First-principles data

| Compound | Space group | Method | Result |
|---|---|---|---|
| Ce3GaC | Pm-3m | r2SCAN | surface energy of the lowest termination of the easiest face 0.70 J/m²; work function of the lowest termination of the easiest face 2.48 eV |
| anti-rutile dititanium nitride | - | r2SCAN | surface energy of the lowest termination of the easiest face 2.44 J/m² |
| KPtSn2 | Cmcm | r2SCAN | surface energy of the lowest termination of the easiest face 0.22 J/m²; work function of the lowest termination of the easiest face 2.03 eV |
| Ti2AlGe3 | Amm2 | r2SCAN | surface energy of the lowest termination of the easiest face 1.32 J/m² |